| crystal | space group | system | functional | remark | result |
|---|---|---|---|---|---|
| bare Mo(110) surface | - | tetrakis(dimethylamido)hafnium adsorbed on a full inhibitor layer of butylphosphonic acid (bound by BuPO3H2 → PC4H10O3* + ½ H2; 5.9 per nm²), less one molecule per cell,, slab cell with a surface area of 1.54 nm² | optB88-vdW//r²SCAN+rVV10 | not checked against measurements; the reference layer relaxed to a lower form | molecular E_ads, negative for exothermic adsorption -0.82 eV |
| SiF4 adsorbed on bare MgO(100) | - | coverage 0.71 per nm², intact | r²SCAN+rVV10 | - | shortest bond length between an F atom of the adsorbate and an Mg atom of the surface 2.18 Å; shortest bond length between an Si atom of the adsorbate and an O atom of the surface 1.64 Å; largest-magnitude change in Si-F bond length on adsorption (signed) 0.102 Å |
| gas-phase reaction Ru(allyl)2(cod) + NH3 → Ru(allyl)(NH2)(cod) + propene | - | cod: 1,5-cyclooctadiene | r²SCAN-D4//PBE0-D3(BJ) | not checked against measurements; the barrier from the reactants' complex may be much higher | one-step barrier height in enthalpy at 298 K with respect to the free reactants 139.0 kJ mol⁻¹ |
| alpha-quartz silicon dioxide | - | technetium dopant on a silicon site, lowest-energy configuration for each charge state | DFT-HSE06 | the spin is unsure; the supercell may bias an open shell's anisotropy; not checked against measurements | change in defect formation energy at -1.5% volumetric strain under hydrostatic deformation, charge state 0 38 meV; change in defect formation energy at +1.5% volumetric strain under hydrostatic deformation, charge state 0 -36 meV; ΔE_form (-2% biaxial strain, (001) plane, q = 0) 42 meV; ΔE_form (+2% biaxial strain, (001) plane, q = 0) -33 meV; formation enthalpy change of the defect in charge state 0 with uniaxial loading along [100] to -1% strain, preferred orientation 4 meV; formation enthalpy change of the defect in charge state 0 with uniaxial loading along [100] to +1% strain, preferred orientation -12 meV |
| gaseous TiCl3(NHtBu) | - | - | PBE0-D3(BJ) | - | shortest Ti-Cl distance, centre to ligand 2.188 Å; maximum centre–ligand Ti–Cl bond distance 2.200 Å; Ti-N bond length (central atom to ligand) 1.828 Å; IAO charge on the central Ti 1.24 e; Bader charge of the central Ti atom 2.08 e |
| Lu-doped layered hexagonal Al₀.₈₃Sc₀.₁₇N (12.5% of cation sites, layers held flat) | - | no applied stress, one SQS realization with cell contents Al₃₄Sc₈Lu₆N₄₈ | DFT-r2SCAN | not checked against measurements | a 3.438 Å; unit-cell parameter c 4.327 Å |
| the reaction CH3CH* → CH3* + CH* on N-terminated ε-TaN(10-11) | - | - | rev-vdW-DF2 | not checked against measurements | energy change of the surface reaction, each species adsorbed on its own -0.61 eV |
| one N atom replacing one O atom in amorphous In-Zn oxide (In:Zn atomic ratio 1:3) | - | on a fourfold-coordinated O site with Zn neighbors at 1.96, 1.96, 2.00 and 2.05 Å in the defect-free host | DFT-r2SCAN | a learned potential made the glass; not checked against measurements, and a related check on crystals missed; one site in one model | transition level ε(+/-) measured from the VBM 0.21 eV |
| gallium(III) nitride | - | potassium dopant on a gallium site, spin state with total moment 0 μB for defect charge +2 and 1 μB for defect charge +1 | HISS | the spin is unsure; may be a broken-symmetry spin state; this method missed its lab check | transition level ε(2+/+) measured from the VBM 0.72 eV; transition level ε(2+/+) measured down from the CBM 3.34 eV |
| isolated slab with 5 metal-atom layers built from bulk ferroelectric Pca21 Hf₀.₅Zr₀.₅O₂ in the (111) orientation | - | [001] polar axis, Hf and Zr on alternating atomic planes, adsorption of 4 H₂O per face plus transfer of 1 H⁺ from the positive to the negative face in each 45 Å² cell | r²SCAN+rVV10 | not checked against measurements | mean Bader charge of the cations in cation layer 1 from the face the polarization points toward 2.68 e; mean Bader charge of the cations in cation layer 2 from the face the polarization points toward 2.67 e; mean Bader charge of the cations in cation layer 3 from the face the polarization points toward 2.67 e; mean Bader charge of the cations in cation layer 4 from the face the polarization points toward 2.67 e; mean Bader charge of the cations in cation layer 5 from the face the polarization points toward 2.67 e |
| Al(C₂H₅)₃ adsorbed on the Al-terminated (001) face of θ-CuAl₂ after preadsorption of 4.1 C₂H₅ species per nm² | - | lateral cell area: 1.46 nm² | r²SCAN+rVV10//rev-vdW-DF2 | the same calculation in rev-vdW-DF2 missed its lab check on clean surfaces; the surface itself rearranges; it binds differently on the clean surface | E_ads − E_ads(clean surface), positive if weaker 0.65 eV |
| 4H-silicon carbide | P6₃mc | boron dopant on a carbon site paired with a boron dopant on a carbon site, 4H, q = +1, S = 1/2, C(k)–C(k) sites, approx. C1 symmetry | DFT-HSE06 | probably depends on the cell's size | total spin population on the B atoms 0.23 electrons; total spin population on the C atoms 0.65 electrons; total spin population on the Si atoms 0.12 electrons |
| the reaction Al(CH3)2Cl2* → Al(CH3)Cl2* + CH3* on Al-terminated Al3Ti(110) | - | - | r²SCAN+rVV10//rev-vdW-DF2 | this method puts whole depositions too far uphill | energy change of the surface reaction, each species adsorbed on its own -0.37 eV |
| monoclinic ZrO2 | P21/c | Te on O's site, on the O site with 4 Zr neighbours at a mean 2.21 Å, net spin 0 μB at charge +4 and 1 μB at charge +3 | DFT-HSE06 | it has rearranged away from the named sites; one charge is never the lowest (negative U); an unsure charge correction | transition level ε(4+/3+) measured from the VBM 3.07 eV; transition level ε(4+/3+) measured down from the CBM 2.22 eV |
| amorphous phase of In-Ga-Zn-O with 4:2:3 cation stoichiometry | - | O atom (bonded to 1 In and 2 Zn; 3.11 Å from the defect) at interstitial H (charge -1; as H on metal; nearest metals In at 1.9 Å, In at 1.9 Å, Zn at 3.5 Å, Zn at 3.5 Å and In at 3.6 Å) | DFT-r2SCAN | such values missed their lab check; a learned potential made the glass; usually not the lowest form at this charge; includes a lasting rearrangement of the glass | ¹⁷O C_Q 5.74 MHz; quadrupolar asymmetry parameter ηQ 0.59 |
| CoCp(CO)2 adsorbed on hydroxylated bixbyite Y2O3(111), with 3.1 bridging OH per nm² | - | coverage 0.52 per nm², intact | r²SCAN+rVV10 | a bond of the surface opens | surface deformation energy 2.87 eV; deformation energy of the adsorbate 1.96 eV; E_int between the deformed adsorbate and surface -6.58 eV; E_ads,nl (nonlocal dispersion part of the adsorption energy) -0.52 eV |
| amorphous phase of In-Ga-Zn-O with 2:1:3 cation stoichiometry | - | O atom (bonded to 1 In and 3 Zn; 2.52 Å from the defect) at interstitial H (charge -1; as H on metal; nearest metals Zn at 1.6 Å, Zn at 1.7 Å, In at 2.9 Å, In at 3.1 Å and Zn at 3.3 Å) | DFT-r2SCAN | such values missed their lab check; a learned potential made the glass; usually not the lowest form at this charge | ¹⁷O C_Q -2.99 MHz; quadrupolar asymmetry parameter ηQ 0.51 |
| a shorted capacitor of polar (Pca21) Hf0.5Zr0.5O2 (001) between Mo(110) electrodes | - | 8 cation planes thick, ordered alloy, bcc Mo strained to fit the film, abrupt single-domain model, polarization counted from cubic fluorite, with 1/2 O removed for each outermost cation at its top interface, polarized toward the top interface, at the interface that the polarization points toward | r²SCAN+rVV10 | not checked against measurements; the film reconstructed here | vertical distance between the outermost film cations and the electrode's surface plane 2.46 Å; out-of-plane buckling of the electrode's atomic layer adjacent to the film 0.28 Å; areal Bader charge density of the nearer half of the electrode -2.28 e/nm²; mean Bader charge q_Bader of the film's outermost O -1.29 e; largest outward offset of the film's O from its terminal cation layer 0.97 Å |
| gaseous AlMe(NCO) | - | name: (isocyanato)(methyl)aluminium | binary-encounter-Bethe (BEB) theory on Hartree-Fock orbitals with an ωB97M-V threshold | not checked against measurements | total electron-impact ionization cross section Q_ion(8 eV) 0.0707 Å²; total electron-impact ionization cross section Q_ion(10 eV) 0.438 Å²; total electron-impact ionization cross section Q_ion(12 eV) 0.758 Å²; total electron-impact ionization cross section Q_ion(15 eV) 1.72 Å²; total electron-impact ionization cross section Q_ion(20 eV) 3.76 Å²; total electron-impact ionization cross section Q_ion(30 eV) 6.87 Å² |
| clean NiSi(010) (Pnma setting, b the shortest axis) | - | F atom (bonded to C; one of 2 alike) of intact adsorbed CF2, coverage = 0.89/nm2 | r²SCAN ΔSCF on r²SCAN+rVV10 geometries | not checked against measurements; the thin slab distorts; the surface is metastable, as it has a lower form; at best metastable, as a reacted form is lower; a bond of the surface opens | ΔBE(F 1s) vs. F bonded to C in CF₂(g) (adsorbate-free surface work function Φ added) -4.82 eV; F 1s CLS in the initial-state approximation, relative to F bonded to C in gas-phase CF₂, after addition of the adsorbate-free slab's work function -1.61 eV; screening term in ΔEB(F 1s) relative to C-bound F in CF₂(g), with the adsorbate-free work function φ added to the Fermi-referenced EB -3.21 eV |
| bare Ru(0001) surface | - | reaction Hf(MeCp)2Me(OMe) → C14H19HfO* + H* (by C-H scission; Hf(MeCp)2Me(OMe) = methoxo(methyl)bis(methylcyclopentadienyl)hafnium) at a full inhibitor layer of acetic acid (bound by AcOH → C2H3O2* + ½ H2; 7.6 per nm²), at a gas pressure of 10 Pa, in a 1.57 nm² simulation cell | transition-state theory on r²SCAN+rVV10 | not checked against measurements; from a constrained structure, not a true saddle; the inhibitors move aside, over an unknown barrier; with estimated vibrations | Arrhenius activation energy Ea with the adsorbed state as initial state, T = 250 °C 4.12 eV; base-10 logarithm of the Arrhenius A factor for reaction from the adsorbed precursor state in s⁻¹ at 250 °C 10.5; decadic logarithm of the rate coefficient in s⁻¹ for reaction out of the adsorbed state at 250 °C -29.2; log10 of the reactive sticking coefficient at 250 °C -43.2 |
| the gas-phase insertion Al(CH3)2Cl + SiH2 → Al(SiH2Cl)(CH3)2 | - | - | ωB97M-V//ωB97X-D3(BJ) | - | enthalpy of reaction at 298 K -134.2 kJ mol⁻¹; reaction free energy ΔG at 100 °C and 1 bar -81.8 kJ mol⁻¹; reaction free energy ΔG at 200 °C and 1 bar -67.0 kJ mol⁻¹; reaction free energy ΔG at 300 °C and 1 bar -52.3 kJ mol⁻¹; reaction free energy ΔG at 400 °C and 1 bar -37.7 kJ mol⁻¹ |
| beta-Si3N4 | P63/m | P on N's site, on the N site with 3 Si neighbours at a mean 1.74 Å, net spin 1 μB at charge +1 and 0 μB at charge 0, in a metastable form at charge +1 | DD-r²SCAN | one charge is never the lowest (negative U) | transition level ε(+/0) measured from the VBM 1.41 eV; transition level ε(+/0) measured down from the CBM 5.54 eV |
| gas-phase dissociative ionization e⁻ + TiCl(NMe2) → Ti(NMe2) + Cl⁺ + 2 e⁻ | - | - | B2GP-PLYP-D3(BJ)//ωB97X-D3(BJ) | not checked against measurements; a ground state's spin is unsure | thermochemical onset at 0 K 18.06 eV |
| zinc-blende Ge₀.₅Si₀.₅ | F4̄3m | zirconium dopant on a germanium site, using elemental reference phases for the atomic chemical potentials | DFT-HSE06 | a hybrid suits this metal reservoir poorly; not checked against measurements | defect formation energy at mid-gap 2.29 eV; favoured charge state with the Fermi energy at the middle of the band gap 0.00 e; defect formation energy at the valence band maximum (q = 0) 2.29 eV |
| reaction ZrCl3* → ZrCl2* + Cl* on Si-terminated ZrSi2(021) (axes c < a < b) | - | - | harmonic transition-state theory on RPBE//rev-vdW-DF2 | - | log10 k_fwd (s⁻¹) at 200 °C 2.7; log10 k_fwd (s⁻¹) at 300 °C 4.5; log10 k_fwd (s⁻¹) at 400 °C 5.7; base-10 logarithm of the per-site reverse rate constant in s⁻¹ at 300 °C and unit coverages 4.3 |
| initially bare W(110), then modified (added H: 14.2 per nm²) | - | recoil ejection of W from the surface, kick along the outward normal to the W atom, which has 10 W-W and 3 W-H bonds to the surface and lies 1.10 Å below the highest atom, 0.85 nm² cell at 0 K | r²SCAN molecular dynamics | not checked against measurements; the free atom's calculated spin isn't the real one's | estimated asymptotic outward kinetic energy of W for an initial recoil energy of 11.39 eV 0.25 eV; estimated asymptotic outward kinetic energy of W for an initial recoil energy of 14.3 eV 3.59 eV |
| gaseous SO2F2 | - | name: sulfuryl fluoride | ωB97M-V//ωB97X-D3(BJ) | not checked against measurements | vertical IP 13.45 eV; adiabatic ionization energy 12.87 eV; vertical detachment energy of the anion 4.26 eV |
| bare m-HfO₂(001) + 11.4 HF(ads)/nm² in a rearranged geometry | - | reaction HF(g) → HF(surface, split or whole), A = 1.05 nm² per surface cell | HSE06//r²SCAN+rVV10 | not checked against measurements; a rebuilt layer, which a real surface needn't reach | coverage-averaged reaction energy, 0 → this coverage -1.49 eV; avg. reaction energy, initial coverage 8.5 nm⁻², final coverage as stated -0.94 eV |
| one Ru atom on free-standing pristine monolayer 1H-MoSe2 | - | - | rev-vdW-DF2 on r²SCAN+rVV10 geometries | the same calculation in r2SCAN+rVV10 missed its lab check; a lower state that displaces an atom of the sheet isn't counted | E_bind at the most favourable binding site, free-atom reference, positive when bound 2.80 eV |
| gas-phase dissociative ionization e⁻ + ZnH(SMe) → Zn(SMe) + H⁺ + 2 e⁻ | - | - | PBE0-D3(BJ)//ωB97X-D3(BJ) | not checked against measurements | thermochemical onset at 0 K 16.79 eV |
| amorphous InGaZnO4 (cooled at 270 K/ps) | - | O atom (bonded to 2 In and 2 Zn; to 3 In and 1 Zn without the defect; 1.69 Å from the defect) at an O vacancy (charge +2; the missing O was bonded to 2 In and 2 Zn; nearest metals Zn at 1.6 Å, Zn at 1.9 Å, In at 2.5 Å, In at 2.6 Å and Ga at 3.0 Å) | HSE06 on r²SCAN geometries | such values missed their lab check; a learned potential made the glass; includes a lasting rearrangement of the glass | ¹⁷O C_Q -3.01 MHz |